Calculated properties

DFT (r2SCAN) run on Rb2PtNp3O12 (space group R-3m) finished: nearest neighbours (Pt–O) = 1.98 Å, nearest neighbours (Np–O) = 1.99 Å, nearest neighbours (Rb–O) = 3.30 Å
DFT (r2SCAN) run on Ti9Cr4Co (space group P6_3/mmc) finished: nearest neighbours (Ti–Co) = 2.37 Å, nearest neighbours (Cr–Cr) = 2.50 Å, nearest neighbours (Ti–Cr) = 2.67 Å
DFT (r2SCAN) run on Y3Mg3RhGa2 (space group P-62m) finished: nearest neighbours (Mg–Rh) = 2.76 Å, nearest neighbours (Mg–Ga) = 2.84 Å, nearest neighbours (Y–Rh) = 2.98 Å
DFT (r2SCAN) run on Sr2MnCrN4 (space group Pmmn) finished: nearest neighbours (Cr–N) = 1.73 Å, nearest neighbours (Mn–N) = 1.99 Å, nearest neighbours (Sr–N) = 2.54 Å
DFT (r2SCAN) run on Nb12NiGa3 (space group Pmmm) finished: nearest neighbours (Nb–Nb) = 2.45 Å, nearest neighbours (Nb–Ni) = 2.83 Å, nearest neighbours (Nb–Ga) = 2.84 Å
DFT (r2SCAN) run on La3Ni4Al2 (space group C2/m) finished: nearest neighbours (Ni–Al) = 2.43 Å, nearest neighbours (La–Ni) = 2.86 Å
DFT (r2SCAN) run on Ti2Ni3Cu2 (space group C2/m) finished: nearest neighbours (Ti–Ni) = 2.46 Å, nearest neighbours (Ni–Cu) = 2.55 Å
DFT (r2SCAN) run on Sr2YHfO6 (space group P2_1/c) finished: nearest neighbours (Hf–O) = 2.08 Å, nearest neighbours (Y–O) = 2.24 Å, nearest neighbours (Sr–O) = 2.51 Å